First-principles data

An O atom (neighbours Ga at 1.83 Å (which has 4 O), In at 2.11 Å (6 O), In at 2.18 Å (6 O), In at 2.27 Å (6 O)) in amorphous InGaZnO$_{4}$ (a-InGaZnO$_{4}$) (defect-free, melt-quenched sample 5) was studied in r²SCAN ΔSCF (remark: not checked against measurements; a learned potential made the glass), where its O 1s XPS binding energy shift vs. the mean over O atoms in the defect-free film equals 0.25 eV.
Within HSE06 ΔSCF on r²SCAN geometries, an O atom (neighbours Ga at 1.91 Å (which has 5 O), Ga at 2.13 Å (5 O), Ga at 2.23 Å (5 O), In at 2.25 Å (5 O)) in amorphous phase of In-Ga-Zn-O with 4:2:3 cation stoichiometry (defect-free, melt-quenched sample 6) (remark: not checked against measurements; a learned potential made the glass) is found to have an O 1s XPS binding energy shift vs. the mean over O atoms in the defect-free film of 0.24 eV.
Within LAK ΔSCF on r²SCAN geometries, an O atom (of a hydroxyl; neighbours Zn at 2.02 Å (which has 4 O), In at 2.24 Å (5 O); H at 0.985 Å; 0.98 Å from the defect) at interstitial H (charge -1; as a hydroxyl; nearest metals Zn at 2.4 Å, Zn at 2.4 Å, Zn at 2.6 Å, In at 2.6 Å and In at 2.7 Å) in amorphous phase of In-Ga-Zn-O with 3:1:2 cation stoichiometry (remark: a learned potential made the glass; it may ionize in a larger cell; metals trap two of the electrons, and in HSE06 such forms are almost never as stable as charge +1; without the cell's charged background, about 0.2 eV higher per unit of positive charge) is found to have an O 1s XPS binding energy shift vs. the mean over O atoms in the defect-free film of 0.98 eV.
An O atom (bonded to 3 Hf at 2.09 to 2.15 Å; 1.9 Å from the defect's centre; 4.3 Å into the amorphous HfO2 from the electrode's outer plane) at an O vacancy (3.8 Å into the amorphous HfO2 from the electrode's outer plane) in a stack of amorphous HfO2 between TaN(001) electrodes with 4.8 more O per nm² was studied in PBEsol ΔSCF on r²SCAN geometries (remark: atoms' shifts narrowly missed their lab check; one small model of the interface; the stack has a lower, rebuilt form; the shift's zero is unsure by a few tenths of an eV), where its O 1s core-level shift relative to the mean binding energy 3 to 5.5 Å from the metal in defect-free amorphous HfO$_{2}$ equals 0.61 eV, its initial-state O 1s binding-energy shift with respect to the mean peak position 3–5.5 Å from the metal in amorphous HfO$_{2}$ without the defect equals 0.66 eV and its final-state (screening) contribution to the O 1s binding-energy shift with respect to the mean peak position 3–5.5 Å from the metal in amorphous HfO$_{2}$ without the defect equals -0.05 eV.